An O atom (neighbours Ga at 1.85 Å (which has 4 O), Ga at 1.92 Å (4 O), Zn at 1.95 Å (3 O); 1.98 Å from the defect) at an O vacancy (charge +2; the missing O was bonded to 2 Ga and 1 Zn; nearest metals Ga at 2.3 Å, Zn at 2.3 Å, Ga at 2.4 Å, Ga at 3.1 Å and Ga at 3.4 Å) in a-GaZnO (Ga:Zn = 2:1) was studied in LAK with a full core hole on r2SCAN geometries (remark: such values missed their lab check; a learned potential made the glass), where its chemical shift of the O K absorption edge onset vs. the same atom with the defect absent equals 0.15 eV and its O K-edge absorption centroid shift relative to the same atom without the defect equals -0.23 eV.
Sc on Zn's site in ZnTe (F-43m) was studied in r2SCAN+rVV10, where its closest scandium–tellurium distance, charge state 0 equals 2.79 angstrom, its displacement of Sc from the lattice site in charge state 0 equals 0.08 angstrom, its closest scandium–zinc distance, charge state -1 equals 2.66 angstrom and its displacement of Sc from the lattice site in charge state -1 equals 0.33 angstrom.
O-site N next to O-site N in m-ZrO2 (charge -1, spin 1/2, on the O site with 4 Zr at a mean 2.21 Å and the O site with 4 Zr at a mean 2.21 Å, about Ci symmetry) was studied in r2SCAN on HSE06 geometries (remark: this charge is never the stable one), where its summed spin population Σρ(N) equals 0.83 electrons, its summed spin population Σρ(O) equals 0.13 electrons and its summed spin population Σρ(Zr) equals 0.04 electrons.
Within rev-vdW-DF2, the surface reaction CHCCHCHCHC(a) → CHCHCHC(a) + CHC(a) on NiSi(010) terminated by both Ni and Si atoms (cell with b < a < c) (remark: not checked against measurements; the surface itself rearranges) is found to have a reaction energy with each species adsorbed separately of 0.63 eV.
a thermal ALD recipe for Ru on Ru(10-11) that doses (η4-buta-1,3-diene)(η6-ethylbenzene)ruthenium(0), O3 and H2 in that order (doses: 10 Pa for 2 s then 100 Pa for 10 s then 100 Pa for 10 s, with 5 s purges, PhEt: ethylbenzene) was studied in a mean-field microkinetic model on optB88-vdW//rev-vdW-DF2 (worse than guessing on published processes) (remark: this model missed its lab check; the precursor already loosens a ligand as it lands; the model has no sink for the precursor's carbon, so any that stays limits growth; no sign that the precursor is stable; saturation is unsure, as dense layers rebuild the surface), where its maximum ALD window temperature in a 50–400 °C scan equals 400 °C.
the third transition state in the aqueous oxidation of the Si-Si bond of SiH2(OH)-SiH3 (a cluster model of silicon) by H2O2 with F⁻ (3 further explicit waters, etchant at 1 mol/L, its parts already together, multistep oxidation; at this point: Si-O forms, Si-Si breaks, O-O breaks and H transfer) was studied in B3LYP-D4/C-PCM, where its length of the Si–Si bond to the leaving group equals 2.473 angstrom and its magnitude of the imaginary vibrational frequency equals 386 cm⁻¹.
a 5-layer WSe2 stack with AbA CaC AbA BcB CaC stacking (sites lettered from the bottom, anions in capitals) was studied in rev-vdW-DF2 (remark: not checked against measurements; sensitive to the choice of valence shells), where its binding energy per interface between layers equals 22.47 meV/Å².
the aqueous cleavage of the Si-O bond of Si(OH)3-OH by HF2⁻ (6 further explicit waters, etchant at 1 mol/L, associative path) was studied in PBE0-D3(BJ)/SMD//B3LYP-D4 (remark: this method missed its lab check; in ωB97M-V/SMD it lies below a neighboring minimum, so is no barrier from that side), where its relative Gibbs energy of TS2 (hydrogen transfer, 25 °C, separated reactants as zero) equals 34.0 kJ/mol.
Within r2SCAN ΔSCF on HSE06 geometries, an N atom (bonded to 3 Si at 1.70 to 1.71 Å; 3.3 Å from the defect's centre; 5.6 Å into the amorphous Si3N4 from the other interface) at a Si dangling bond (backed by three N) (charge -1; 6.9 Å into the amorphous Si3N4 from the interface) in a stack of SiO2/Si3N4 stack (remark: atoms' shifts narrowly missed their lab check; one small model of the interface) is found to have a N 1s CLS vs. mean BE inside defect-free a-Si3N4 of -0.76 eV.
The ligand transfer O* + SOF2 → O-SOF* + F*, which hands F to a top Mo atom (originally bonded to 6 O) on bare α-MoO3(010) (1.29 nm² cell) was studied in transition-state theory on r2SCAN+rVV10 (remark: not checked against measurements; the slab may be too thin), where its log10 of the rate in s⁻¹ at which a free site reacts over the barrier with the gas at 1 Torr, 150 °C equals -15.5, its log10 of the rate in s⁻¹ at which a free site reacts over the barrier with the gas at 1 Torr, 250 °C equals -12.3, its log10 of the rate in s⁻¹ at which a free site reacts over the barrier with the gas at 1 Torr, 350 °C equals -10.1, its log10 of the unimolecular rate constant in s⁻¹ at 150 °C, adsorbed state to transition state equals -7.1, its log10 of the unimolecular rate constant in s⁻¹ at 250 °C, adsorbed state to transition state equals -3.5 and its log10 of the unimolecular rate constant in s⁻¹ at 350 °C, adsorbed state to transition state equals -1.0.
Lu on Hf's site next to Y on Hf's site in monoclinic HfO2 (P21/c) (charge -1, spin 1/2, about C1 symmetry, nucleus: Hf with 7 O at 2.04 to 2.26 Å, 3.91 Å from the atom with the most spin) was studied in HSE06 hybrid DFT (remark: this charge is never the stable one; the isotropic part lacks core polarization), where its smallest-magnitude principal value of the ¹⁷⁷Hf hyperfine tensor equals -2.56 MHz, its principal component of A(¹⁷⁷Hf) with the second-largest magnitude equals -2.63 MHz and its ¹⁷⁷Hf HFC principal value Aii (greatest in magnitude) equals -2.75 MHz.
tetragonal AlTi (#123) (L10 structure, in uniaxial strain normal to (001), lateral lattice held) was studied in RPBE (remark: past the first instability in r2SCAN), where its true stress in tension at 24% strain equals 23.0 GPa, its true stress in tension at 27% strain equals 24.1 GPa, its true stress in tension at 30% strain equals 24.7 GPa, its true stress in tension at 33% strain equals 25.0 GPa, its true stress in tension at 36% strain equals 25.0 GPa and its true stress in tension at 39% strain equals 24.7 GPa.
An O atom (bonded to 2 In and 1 Ga; 3.31 Å from the defect) at an O vacancy (charge 0; the missing O was bonded to 1 In and 2 Ga; nearest metals Ga at 1.4 Å, In at 1.9 Å, Ga at 2.2 Å, In at 3.6 Å and Ga at 3.7 Å) in a-InGaO (In:Ga = 1:1) was studied in r2SCAN meta-GGA (remark: not checked against measurements; a learned potential made the glass; with the core hole its sign may differ), where its O 1s BE shift (initial state only) vs. mean O BE of the defect-free film equals 0.09 eV and its initial-state chemical shift of the O 1s XPS binding energy from the same atom's defect-free value equals -0.04 eV.
Within r2SCAN meta-GGA, interstitial H in non-crystalline In-Sn oxide of metal ratio In:Sn = 5:1 (Fermi level at the conduction band minimum, against ½H2) (remark: a learned potential made the glass; not checked against measurements) is found to have a standard deviation of the formation energy over sites, charge state +1 of 0.21 eV and a standard deviation of E_form across sites for q = -1 (only the hydride included at q = -1) of 0.43 eV.
Within HISS, Cl on O's site in amorphous In-Ga-Zn oxide (In:Ga:Zn = 1:1:2) (at an O site originally bonded to Zn at 1.94 Å, Zn at 2.00 Å, In at 2.12 Å, Ga at 2.14 Å) (remark: a learned potential made the glass; not checked against measurements; one site in one model; includes a lasting rearrangement of the glass) is found to have a Fermi level, counted upwards from the conduction band minimum, at which the ion takes two electrons and parts into a neutral O vacancy and a distant ion (charge +1) of 0.02 eV.
Within HSE06 hybrid DFT, isolated Ni adatom on an unsupported GaTe monolayer (remark: a further charge may be stable) is found to have a q at EF = E_VBM + Eg/2 of 0.00 e, a largest stable q (signed) of 1 e and a lowest stable charge state of 0.00 e.
Within rev-vdW-DF2, an ordered monolayer of the amine C12H27N (R-NH2 → RNH2*, R = dodecyl) on uncoated RuO2(110) substrate (2.55 molecules per nm², 1 per cell) (remark: this kind of calculation missed its lab check; r2SCAN+rVV10's magnetism here may be an artefact; such changes were mostly too negative; without spin, though the layer may be magnetic) is found to have a work function change upon coating of -1.81 eV.
polar o-phase HfO2 (Pca2_1) doped with Mg on 3.12% of cation sites, with 1.56% of the O sites vacant for charge compensation and a further 3.12% vacant uncompensated (stress-free, one quasi-random Hf31MgO61 cell, single domain, axis 1 the long one and 3 along the polarization as counted from fluorite) was studied in r2SCAN meta-GGA (remark: not checked against measurements), where its piezoelectric stress constant e33 equals -1.37 C m⁻², its piezoelectric stress constant e31 equals -1.62 C m⁻², its piezoelectric stress constant e32 equals -1.34 C m⁻², its piezoelectric stress constant e15 equals -0.28 C m⁻² and its piezoelectric stress constant e24 equals 0.57 C m⁻².
The reaction Al-O + H2 → Al-H + H-O of one molecule with one Al-O bond in amorphous HfAl2O5 (at one 1.8 Å bond picked for a low transition state, with the attacked Al bonded to 4 O, and the leaving O to 3 Al at angles of 120° and 131° to the bond, in the product) was studied in r2SCAN+rVV10 (remark: a learned potential made the glass; other bonds change too), where its leaving-group distance d(Al–O_lg) at the attacked Al equals 3.12 angstrom, its distance between the attacked Al and the attacking H of the molecule equals 1.66 angstrom, its interatomic distance between the reacting molecule's attacking H and the migrating H equals 1.19 angstrom and its separation between the departing oxygen and the hydrogen being transferred equals 1.06 angstrom.
Within r2SCAN meta-GGA, Ta diffusing by the vacancy mechanism in tetragonal Al3Nb (#139) (on Al's site, paired with a vacancy of Al, rich limits set by the pure elements or spontaneous vacancies, ignoring other compounds) (remark: this method missed its lab check; an upper bound; diffusion in real samples may be far faster) is found to have a Nb-rich activation energy for diffusion via equilibrium vacancies of 2.76 eV and an Al-rich activation energy for diffusion via equilibrium vacancies of 3.40 eV.
Within scalar-relativistic LDA, a pair of neutral Lu and Re atoms in vacuum (lowest electronic state found, relative to the separate atoms) (remark: not checked against measurements; lacks spin-orbit coupling, which matters here) is found to have a pair interaction energy at an interatomic distance of 1.8 Å of 0.218 eV, a pair interaction energy at an interatomic distance of 2 Å of -2.681 eV and a pair interaction energy at an interatomic distance of 2.2 Å of -3.524 eV.
An O atom (neighbours Ga at 1.86 Å (which has 4 O), Zn at 1.94 Å (4 O), In at 2.14 Å (5 O)) in In-Ga-Zn oxide (amorphous, 1:3:2 metal atomic ratio) (defect-free, quenched sample 5, 1 eV broadening, energy scale calibrated to ZnO's measured peak) was studied in r2SCAN with half a core hole (remark: not checked against measurements; a learned potential made the glass), where its O K-edge XANES peak height (absolute cross section, peak 1 of 3) equals 0.99 Mb, its σ_peak (O K-edge, 2nd of 3 peaks) equals 1.16 Mb and its O K-edge NEXAFS cross section at the 3rd of 3 maxima equals 0.47 Mb.
Within G0W0@ωB97X-D3(BJ)//ωB97X-D3(BJ), gaseous Mo(NtBu)Cl2 (name: (tert-butylimido)dichloromolybdenum) (remark: not checked against measurements) is found to have an electron binding energy of occupied level 1, numbered downward from the highest with degenerate levels taken together of 8.4 eV, an electron binding energy of occupied level 2, numbered downward from the highest with degenerate levels taken together of 9.0 eV, an electron binding energy of occupied level 3, numbered downward from the highest with degenerate levels taken together of 10.3 eV, an electron binding energy of occupied level 4, numbered downward from the highest with degenerate levels taken together of 11.0 eV, an electron binding energy of occupied level 5, numbered downward from the highest with degenerate levels taken together of 11.5 eV and an electron binding energy of occupied level 6, numbered downward from the highest with degenerate levels taken together of 11.5 eV.
Dissolved Mo in hexagonal Pd2Si (#189) (rich limits set by the pure elements or spontaneous vacancies, ignoring other compounds) was studied in PBEsol on r2SCAN geometries (remark: the same calculation in r2SCAN missed its lab check), where its Pd-rich equilibrium activation enthalpy of diffusion via V_Pd, with its most stable site as the zero of energy equals 3.50 eV and its Q (V_Pd mechanism, equilibrium, Si-rich, from the most stable site) equals 1.96 eV.